Calculated properties

* Ca4Ag2ZnGa [R-3m, #166], lithium atom occupying a silver lattice site, sublattice concentration 1/8: DFT (PBEsol) substitution energy E_sub 0.41 eV
* ZrNbO4F [P222_1, #17], nitrogen atom occupying an oxygen lattice site (next to 1 Nb), sublattice concentration 1/16: DFT (r2SCAN) substitution energy E_sub 5.29 eV
* Co2HfSi2 [I4/mmm, #139], arsenic atom occupying a cobalt lattice site, sublattice concentration 1/10: BEEF-vdW substitution energy E_sub 3.33 eV
* Sc4SiTe3 [P2/c, #13], sulfur atom occupying a tellurium lattice site (site 1 of 3), sublattice concentration 1/12: hybrid DFT (HSE06) (remark: doubtful: it includes the strain energy of another functional's geometry) substitution energy E_sub -1.11 eV
* Ta2V2C3 [P-1, #2], hafnium atom occupying a tantalum lattice site, sublattice concentration 1/10: vdW-DF3-opt1 (remark: doubtful: it includes the strain energy of another functional's geometry) substitution energy E_sub -0.55 eV
* CaAg2GaS4 [I-42m, #121], phosphorus atom occupying a sulfur lattice site, sublattice concentration 1/16: DFT (PBEsol) substitution energy E_sub 1.64 eV
* LaZn3N3 [P63/mmc], Cu substituting for Zn (4-fold site), 1 in 18: MACE-MPA-0 (machine-learned potential) substitution energy E_sub 0.83 eV
* MgSc3Au2 [Pmc21], Pb substituting for Mg, 1 in 4: DFT (PBEsol) substitution energy E_sub 0.09 eV
* L12 PdCu3, molybdenum atom occupying a palladium lattice site, sublattice concentration 1/8: DFT (r2SCAN) substitution energy E_sub 2.39 eV
* CaScZn4 [F-43m, #216], mercury atom occupying a zinc lattice site, sublattice concentration 1/16: SevenNet-l3i5 (machine-learned potential) substitution energy E_sub -0.11 eV
* Hf3Si2 [P4/mbm, #127], sodium atom occupying a hafnium lattice site (6-fold site), sublattice concentration 1/18: PET-MAD-S 1.6 (machine-learned potential) substitution energy E_sub 3.02 eV
* V5BGe3 [P63/mcm], Cr substituting for V (8-fold site), 1 in 20: DFT (LDA) (remark: doubtful: it includes the strain energy of another functional's geometry) substitution energy E_sub 0.68 eV
* Au3CuIn2 [P4mm, #99], lead atom occupying an indium lattice site (next to 6 Au and 4 Cu), sublattice concentration 1/8: PET-OMAD-S (machine-learned potential) substitution energy E_sub 0.77 eV
* Na2SnF6 [P-31m, #162], mercury atom occupying a sodium lattice site, sublattice concentration 1/6: DFT (PBEsol) substitution energy E_sub 4.85 eV
* ZrRhAl2 [P4/mmm, #123], gallium atom occupying an aluminum lattice site, sublattice concentration 1/16: PET-OMAD-S (machine-learned potential) substitution energy E_sub 0.23 eV
* HfZrCN [P3m1, #156], molybdenum atom occupying a hafnium lattice site (next to 6 C), sublattice concentration 1/8: PET-OMAD-S (machine-learned potential) substitution energy E_sub 1.07 eV